Formula  Case  Method  Remark  lg of the substrate-to-substrate uptake rate ratio, W(110) divided by SiO<sub>2</sub>, T = 250 °C  lg of the substrate-to-substrate uptake rate ratio, W(110) divided by SiO<sub>2</sub>, T = 350 °C
W(110) (clean) vs. a-SiO<sub>2</sub> (4.1 OH nm⁻²)  initial uptake of Hf(NO3)4 after the inhibitor aniline (100 Pa; a layer with a one-molecule gap in each cell wherever it stays), at 10 Pa precursor  transition-state theory on optB88-vdW//r²SCAN+rVV10 (no better than guessing on published processes)  r2SCAN+rVV10 missed its lab check on sticking probabilities; first steps on ideal surfaces, not a film's selectivity; one patch of a glass that a learned potential made; the slab has a lower form; this approach missed its lab check on selectivity; uptake on W(110) may be too high  2.4  3.0